Computed values

| Formula | Symmetry | Theory | Remark | Magnetization M [Bohr magnetons per atom] |
|---|---|---|---|---|
| InSc₃S₆ | #15 | DFT (r2SCAN) | - | 0.0 |
| Cu₆₃Cr | #225 | revTPSS | the magnetic order is undecided | 0.1 |
| PbTl₄Te₃ | #140 | r²SCAN+rVV10 | - | 0.0 |
| NbTl₂LiS₄ | #70 | r²SCAN+rVV10 | - | 0.0 |
| ScAgO₂ | #194 | hybrid DFT (HSE06) | - | 0.0 |
| NbMn₂S₆ | #148 | r²SCAN+rVV10 | the magnetic order is undecided | 0.6 |
| SnCu₄Mn | #216 | DFT (r2SCAN) | - | 0.0 |
| Sc3TaO7 | Amm2 | DFT (r2SCAN) | - | 0.0 |
| Sb₂TeSe₂ | #160 | r²SCAN+D4 | - | 0.0 |
| pyrochlore Ir₂Ca₂O₇ | - | DFT (r2SCAN) | - | 0.1 |
| ZrCu3Si2 | C2/m | DFT (r2SCAN) | - | 0.0 |
| AuRbTe | #51 | r²SCANh | - | 0.0 |